Calculations on the reaction GaCl3(g) → GaCl2* + Cl* (dissociative adsorption; GaCl2 goes to the N atom and Cl to the Al atom) at two top atoms that face each other across a trough (bare Al and bare N) on clean AlN (10-10) (1.23 nm² slab cell) with r2SCAN+rVV10 (remark: other bonds change too) yield a d_Ga-N (new bond, final state) of 1.96 Å and a d_Cl-Al (new bond, final state) of 2.39 Å.